First-principles data

zinc blende Si0.5Ge0.5, complex of substitutional phosphorus on the germanium site and a missing silicon atom, an ordered alloy, charge -1, spin 1, about C3v symmetry, nucleus: Ge with 3 Si at 2.41 to 2.43 Å, with the most spin, mean of 3 alike
functional: r²SCAN on HSE06 geometries
remark: the ground state is unsure; the isotropic part lacks core polarization
isotropic hyperfine coupling A_iso of the ⁷³Ge nucleus: -108 MHz
uniaxial part (A∥ − A_iso)/2 of the Ge-73 hyperfine tensor: -6.31 MHz

rutile GeO2 (P42/mnm), vacancy of Ge, charge -2, spin 1, about Ci symmetry, nucleus: Ge with 6 O at 1.77 to 1.95 Å, 3.5 Å from the atom with the most spin, mean of 2 alike
functional: DD-PBE0 on HSE06 geometries
remark: the isotropic part lacks core polarization
isotropic hyperfine coupling A_iso of the ⁷³Ge nucleus: 0.62 MHz
uniaxial part (A∥ − A_iso)/2 of the Ge-73 hyperfine tensor: -0.03 MHz